compound & system & functional & remark & result \\
\hline
bare Cu(110) & ordered monolayer of the thiol C4H10S (R-SH → RS* + ½ H2, R = butyl), 4.46 molecules per nm², 2 per cell & r2SCAN+rVV10 on rev-vdW-DF2 geometries & this kind of calculation missed its lab check; without the metal adatoms that real thiolates bind; such changes were mostly too negative; a thicker slab binds a little more weakly & change in work function after coating (Δφ) -0.39 eV \\
bare rutile TiO2(110) & ordered monolayer of the sulfonic acid C18H38O3S (R-SO3H → RSO3* + H*, R = octadecyl, H* on a surface anion), 3.49 molecules per nm², 2 per cell & optB88-vdW on rev-vdW-DF2 geometries & this kind of calculation missed its lab check; sensitive to the slab's thickness; such changes were mostly too negative & ΔWF upon coating (vacuum-level offset, band bending not included) -0.69 eV \\
bare Cu2O(111) & ordered monolayer of the carboxylic acid C7HF5O2 (R-COOH → RCOO* + H*, R = pentafluorophenyl, H* on a surface anion), 3.23 molecules per nm², 2 per cell & rev-vdW-DF2 & this kind of calculation missed its lab check; such changes were mostly too negative; a non-stoichiometric surface may be more stable; includes a rearrangement of the surface & ΔWF upon coating (vacuum-level offset, band bending not included) 0.68 eV \\
β-Ga₂O₃, clean (010) surface & ordered monolayer of the amine C12H27N (R-NH2 → RNH2*, R = dodecyl), packing density 4.37 molecules/nm², 3 per supercell & rev-vdW-DF2 & this kind of calculation missed its lab check; such changes were mostly too negative; includes a rearrangement of the surface & ΔWF upon coating (vacuum-level offset, band bending not included) -2.53 eV \\
bare CoSi2(111), ending in a Si-Co-Si trilayer & ordered monolayer of the thiol C8H18S (R-SH → RS* + ½ H2, R = octyl), packing density 5.47 molecules/nm², 2 per supercell & optB88-vdW on rev-vdW-DF2 geometries & this kind of calculation missed its lab check; such changes were mostly too negative; noisy by about 0.05 eV & change in work function after coating (Δφ) -2.35 eV \\
bare tetragonal SrTiO3(001), SrO-ended & ordered monolayer of the amine C8H19N (R-NH2 → RNH2*, R = octyl), packing density 4.95 molecules/nm², 3 per supercell & r2SCAN+rVV10 on rev-vdW-DF2 geometries & this kind of calculation missed its lab check; such changes were mostly too negative & ΔWF upon coating (vacuum-level offset, band bending not included) -0.46 eV \\
unmodified ZrO₂(1̄11) in the monoclinic phase & ordered monolayer of the phosphonic acid C6H6F9O3P (R-PO(OH)2 → RPO3H* + H*, R = 1H,1H,2H,2H-perfluorohexyl, H* on a surface anion), packing density 2.25 molecules/nm², 1 per supercell & optB88-vdW on rev-vdW-DF2 geometries & this kind of calculation missed its lab check; such changes were mostly too negative; protons moved, so the layer isn't quite the equation's product & ΔWF upon coating (vacuum-level offset, band bending not included) 0.19 eV \\
uncoated rutile-phase SnO₂(110) & ordered monolayer of the carboxylic acid C12H24O2 (R-COOH → RCOO* + H*, R = undecyl, H* on a surface anion), packing density 3.11 molecules/nm², 2 per supercell & r2SCAN+rVV10 on rev-vdW-DF2 geometries & this kind of calculation missed its lab check; sensitive to the slab's thickness; such changes were mostly too negative & ΔWF upon coating (vacuum-level offset, band bending not included) -1.80 eV \\